First-principles data

Li2BaTcCl8 (P-1)
functional: r2SCAN+rVV10
energy above hull: 72 meV/atom
cohesive energy: 3.74 eV/atom
density: 2.97 g/cm³